Simulation summary

| formula | space group | method | energy of mixing from Ge4Si and Ge4Sn in the C2/m structure [meV/atom] |
|---|---|---|---|
| Ge8SnSi | Cm | PBEsol | 10.24 |